First-principles data

With rev-vdW-DF2, we obtain for Cu(cyclo[CH2CH2CHCHCH2CHCHCH])(hfac) adsorbed on Al-terminated θ-CuAl2(001) (hfac: hexafluoroacetylacetonate) (remark: a pose with a barely broken bond is lower; some starts fell apart, so it may be short-lived) a nearest-neighbour Cu_ads–Al_surf distance of 2.46 angstrom, a nearest-neighbour C_ads–Al_surf distance of 2.10 angstrom, a nearest-neighbour O_ads–Al_surf distance of 1.80 angstrom, a longest copper-carbon bond length in the adsorbate of 2.33 angstrom, a longest C-C bond length in the adsorbate of 1.54 angstrom and a longest oxygen-carbon bond length in the adsorbate of 1.42 angstrom.